Within AM05, a neutral vacancy on the Al sublattice (site 9 of 9) in triclinic Al9 In1 Sb10 (No. 1) (supercell size: 40 atoms, reference: pure elements) (remark: doubtful: it includes the strain energy of another functional's geometry) is found to have a formation energy of 2.2 eV.
Within PBEsol+DMFT, Sc2Co3Ga (R-3m) is found to have a largest lasting moment of a d shell in the paramagnet of 0.291 μB and a largest instantaneous moment of a d shell of 1.450 μB.
Within LDA, a (001) film of Nb8Pd (about 14 Å thick ({110} on the underlying cubic axes), with Zr for the outermost Nb) is found to have a work function of 4.5 eV.
Within HSE06, monoclinic Mg1 S1 Se2 Zn2 (No. 8) is found to have a volume of 23 Å³ per atom.
Within vdW-DF2, Bi substituting for Pt (site 4 of 4) in a sheet of Pt4S3Se5 (25% Bi) (remark: doubtful) is found to have a net spin moment of the cell of 0.407 μB and a largest spin moment on one atom of 0.068 μB.
tetragonal cadmium telluride (No. 136) was studied in HSE06, where its calculated band gap equals 1.6 eV. In experiments on CdTe (F-43m), the band gap is 1.45 eV (298 K).
Pb substituting for K in KLaSiS4 (P21) (1 in 4) was studied in r²SCAN, where its lattice constant a equals 6.657 Å, its lattice constant b equals 6.618 Å, its lattice constant c equals 8.691 Å, its mean distance from the doped site to its 8 nearest neighbours equals 3.339 Å and its change in volume per atom equals -0.110 %.
Within HSE06+D3, orthorhombic Br1 Po1 Sc1 (No. 59) is found to have a calculated band gap of 0.8 eV.
orthorhombic C1 N4 V2 W3 (No. 38) was studied in r²SCAN+SOC, where its density of states within about 0.4 eV of the Fermi level equals 0.363 states/eV per atom.
Within PET-OMat-S (machine-learned potential), the (110) surface plane of tetragonal Co1 Cu8 (No. 139) (film 10.6 angstroms in thickness) is found to have a surface energy of 1.6 J/m².
Within r²SCAN, Fe replacing Mn in hexagonal MnCoGe (No. 194) (16.7% Fe doping) is found to have a density of states within about 0.4 eV of the Fermi level of 0.492 states/eV per atom, a spin polarisation near the Fermi level of -17.33 %, a net spin moment of the cell of 25.03 μB and a largest spin moment on one atom of 3.643 μB.
The (111) surface plane of cubic thorium disulfide (No. 225) (film 11.4 angstroms in thickness) was studied in r²SCAN, where its electron affinity equals 3.5 eV.
Within HSE06, Ba2SnBi2 (Cmc21) is found to have a calculated band gap of 0.3 eV.
A neutral vacancy on the Al sublattice (site 5 of 5) in tetragonal Al5 Ru8 Ti3 (No. 107) (supercell of 32 atoms) was studied in optPBE-vdW, where its density of states within about 0.4 eV of the Fermi level equals 0.794 states/eV per atom.
monoclinic Ag1 Cs1 S3 (No. 15) was studied in GGA-PBEsol, where its lowest optical phonon at the zone centre (negative if imaginary) equals 33.43 cm⁻¹.
The (001) surface plane of beta-TiCu4 (film 12.8 angstroms in thickness) was studied in HSE06, where its work function equals 4.7 eV.
The (100) surface of HgZnSeTe (Pmn21) (6.4 Å film) was studied in PET-OMat-S (machine-learned potential), where its surface energy equals 0.2 J/m².
Zr2TiAl3 (P63/mmc) was studied in r²SCAN, where its volume equals 18 Å³ per atom.
W replacing Sc in trigonal discandium carbide (No. 164) (on 1 of 18 sublattice sites) was studied in MS1 (remark: doubtful: it includes the strain energy of another functional's geometry), where its substitution energy equals 1.3 eV.
Within r²SCAN+rVV10, the (100) surface of MgPt2Al (I4/mmm) (4.1 Å film) (remark: doubtful) is found to have a work function of 4.2 eV.
Within BLYP, a (100) film of Ba1 Ge3 Pd1 (about 9 Å thick, with platinum in place of the outermost palladium) is found to have a work function of 3.5 eV.
The (110) surface plane of tetragonal Ag1 Rh2 Zn3 (No. 123) (film 8.6 angstroms in thickness) was studied in HISS (remark: doubtful: it includes the strain energy of another functional's geometry), where its surface energy equals 1.6 J/m².
Within HSE03, the (001) surface plane of monoclinic Rb1 Se2 Ti1 (No. 15) (film 8.3 angstroms in thickness) is found to have a calculated band gap of 1.2 eV.
Within PBEsol+DMFT, Nb substituting for Mo (site 2 of 2) in α-NiMoO4 (C2/m) (12.5% Nb) is found to have a largest lasting moment of a d shell in the paramagnet of 1.826 μB and a largest instantaneous moment of a d shell of 1.884 μB.